crystal	symmetry	case	functional	remark	result	experiment
LiCoAs	P4/nmm	-	DFT (PBEsol)	-	theoretical band gap 0.00 eV	-
Ni7VS16	R-3	-	DFT (r2SCAN)	-	mass density 4.34 g cm⁻³; formation energy ΔEcp relative to the most competing phases 10 meV per atom; atomization energy per atom 4.02 eV per atom	-
Sr8As5I	I-4	-	r2SCAN+rVV10	-	formation energy from the elements -1.46 eV per atom	-
beta-K2SO4-type rubidium molybdate	-	-	r2SCAN+rVV10	-	formation energy from the elements -2.29 eV per atom	Rb2MoO4 (C2/m): formation enthalpy -1493.7 kJ/mol
Mg2TiSn(SO4)6	R3	-	r2SCANh	-	theoretical band gap 3.93 eV	-
Cu3NbTe2S2(201) slab	Cmm2	-	DFT (r2SCAN)	may be polar	surface energy per unit area 0.58 J/m²	-
AgGeSiP3	Cm	-	DFT (r2SCAN)	-	V/N 20.1 Å3/atom	-
CaGe(PO4)2	C2/c	(100) surface	DFT (r2SCAN)	-	surface energy per unit area 0.87 J/m²	-
V4Zn5(301) slab	I4/mmm	-	DFT (r2SCAN)	-	vacuum work function 4.61 eV	-
HgAs2	C2/m	-	r2SCAN+D4	-	theoretical band gap 0.00 eV	-
IrZn15	P-6m2	carbon in an interstitial position (C_i)	DFT (r2SCAN)	sensitive to the k-mesh	Eb of one added C atom -3.07 eV	-
LaCu	Pnma	-	DFT (r2SCAN)	another defect is cheaper	minimum anti-site pair energy 2.98 eV	-